Task: estimate the rev-vdW-DF2//r2SCAN+rVV10 result for the etch step (*Ge)2(*GeI)GeI + H(g) → Ge-H-Ge, with the radical bridging the two atoms whose bond has parted (H• breaking the Ge-Ge dimer bond) on dimer-reconstructed Ge(100)-(2×1) surface with each dimer atom capped by one I (1.28 nm² cell) (remark: not checked against measurements; other bonds change too; the product isn't quite the equation's).
Answer: reaction energy (from the separated reactants to the product, at the best site found) -1.67 eV

Q: What does RPBE//r2SCAN+rVV10 give for the reaction Ga(CH3)2* + H* → GaCH3* + CH4(g) (elimination from an adsorbed fragment; the group's CH3 leaves with the other site's H) at the two atoms of one dimer (Ge-Ga(CH3)2 and Ge-H) on otherwise H-terminated Si(001)-(2×1) (2.36 nm² cell) (remark: not checked against measurements)?
A: The reaction energy (to the separated products) is 0.25 eV, the reaction energy (to the adsorbed products, before desorption) is 0.37 eV and the desorption energy of the gaseous product is -0.12 eV.

Q: What does rev-vdW-DF2 give for the elementary step RhCl(CO)2* + B* → Rh(CO)2* + BCl* on Rh(100) (remark: this method puts whole depositions too far uphill)?
A: The reaction energy (each species adsorbed separately) is 0.20 eV.

Q: What does r2SCAN+rVV10//rev-vdW-DF2 give for the reaction SiH2I2* → SiH2I* + I* on Si-terminated IrSi(011) (axes b < a < c) precovered with 2.5 CH2CHCH2 per nm² (1.57 nm² cell) (remark: not checked against measurements; it may split as it lands)?
A: The reaction energy (each species adsorbed separately) is -2.39 eV.

Task: estimate the RPBE//rev-vdW-DF2 result for the elementary step CH2CCH* → CH2C* + CH* over Mo/Si-terminated MoSi2(110) (tetragonal phase) (remark: not checked against measurements).
Answer: reaction energy (each species adsorbed separately) -0.81 eV

Q: What does r2SCAN+rVV10 give for the reaction Al-N + CH3OH → Al-OCH3 + H-N of one molecule with one Al-N bond in AlN (amorphous) (at one 1.89 Å bond picked as typical, with the attacked Al bonded to 4 N, and the leaving N to 4 Al at angles of 100°, 121° and 122° to the bond) (remark: this method missed its lab check on reaction energies; a learned potential made the glass; other bonds change too; the search is unsure in glasses with a metal; the molecule falls apart with no barrier; the attacked bond doesn't fully break)?
A: The reaction energy (from the free gas and the empty glass, negative if favourable) is 5.14 eV.

Task: estimate the rev-vdW-DF2//r2SCAN+rVV10 result for the etch step *AlF + HF(g) → *AlF-F + H (on 1 O), where F is shared with Al (HF splitting its H-F bond; once the site has reacted with 1 HF) on bare (1-102) surface of α-Al2O3 (1.22 nm² cell) (remark: not checked against measurements).
Answer: reaction energy (from the separated reactants to the product) -1.01 eV

Task: estimate the optB88-vdW//rev-vdW-DF2 result for the conversion of surface-bound cyclo[CH(CH3)CH2CH2CH2CH2] to surface-bound cyclo[C(CH3)CH2CH2CH2CH2] and one hydrogen adatom on the scandium/silicon-terminated (010) face of ScSi (cell edges c < a < b) (remark: not checked against measurements).
Answer: reaction energy (each species adsorbed separately) 0.02 eV

Q: What does rev-vdW-DF2 give for dissociation of adsorbed C2H5 into C2H4* and H* on Al-terminated ZrAl3(110) (D0₂₃ structure) (remark: not checked against measurements)?
A: The reaction energy (each species adsorbed separately) is 0.09 eV.

Task: estimate the optB88-vdW//rev-vdW-DF2 result for the dissociation of adsorbed SiHCl2 into adsorbed SiHCl and Cl on Si/Ti-terminated C54 TiSi2(131) (a < b < c setting) (remark: not checked against measurements).
Answer: reaction energy (each species adsorbed separately) -0.85 eV

Task: estimate the rev-vdW-DF2 result for the reaction CH3CHCH2N(CH3)CH3* → CH3N(CH3)CH2CHCH2* + H* on Ni/Si-terminated NiSi(010) (axes b < a < c) (remark: not checked against measurements).
Answer: reaction energy (each species adsorbed separately) -0.36 eV

Task: estimate the HSE06-D3(BJ)//r2SCAN+rVV10 result for the reaction O-H* + Zr(OtBu)4 → O-Zr(OtBu)3* + tBuOH (first ligand exchange) on hydroxylated monoclinic ZrO2(-111), with 4.5 bridging OH per nm² (1.33 nm² cell) (remark: not checked against measurements).
Answer: reaction energy (from the separated reactants to the separated products) -1.46 eV, reaction energy (from the separated reactants to the separated products, at the best site found) -2.70 eV, reaction energy (from the separated reactants to the adsorbed products, before desorption) -2.26 eV and desorption energy of the gaseous product 0.80 eV